Crystal & Case & Theory & Remark & Result \\
\hline
gas-phase protolysis B(CH3)3 + CH3C(O)OH → B(CH3)2(OC(CH3)(O)) + CH4 & - & ωB97X-D3(BJ) & - & r(B–O) for the bond formed in the first product 1.40 Å; Mayer bond index for the B-O bond formed in the first product 1.22; q$_{Hirshfeld}$(B) in product 1 0.25 e; new H–C bond length in the second product 1.10 Å; Mayer bond order between the newly bonded H and C atoms in the second product 1.00 \\
the transition state of the gas-phase ligand exchange Ru(acac)3 + BH3 → RuH(acac)2 + BH2OC(CH3)(CHC(CH3)(O)) & doublet path, step 2 of 2; acac: acetylacetonate & ωB97X-D3(BJ) & - & d(B–O) for the bond formed by the reaction 1.45 Å; MBO of the B–O bond that forms in the reaction 0.87 \\
intermediate of the gas-phase ligand exchange Cu(hfac)(vtms) + BH3 → CuH(vtms) + BH2OC(CF3)(CHC(CF3)(O)) & singlet, with both the old and the new bonds; hfac: hexafluoroacetylacetonate, vtms: vinyltrimethylsilane, SiC5H12 & ωB97X-D3(BJ) & - & d(B–O) for the bond formed by the reaction 1.52 Å; MBO of the B–O bond that forms in the reaction 0.76 \\
second transition state in the aqueous cleavage of the B-O bond of B(OH)2-OSi(OH)3 (a cluster model of borosilicate glass) by acid hydrolysis with H3O⁺ & 2 further explicit waters, etchant at 1 mol/L, associative path; at this point: H transfer & B3LYP-D4/C-PCM & a structure keeps a stray imaginary mode & d(B–O) for the bond to the leaving group 1.513 Å; imaginary frequency magnitude 179 cm^-1 \\
intermediate in the aqueous cleavage of the B-O bond of B(OH)2-OSi(OH)3 (a cluster model of borosilicate glass) by HF2⁻ & 1 further explicit water, etchant at 1 mol/L, associative path; at this point: adduct & B3LYP-D4/C-PCM & - & d(B–O) for the bond to the leaving group 1.446 Å; B–F bond distance (new bond) 1.434 Å; ∠(new bond, bond to LG) 108 degrees \\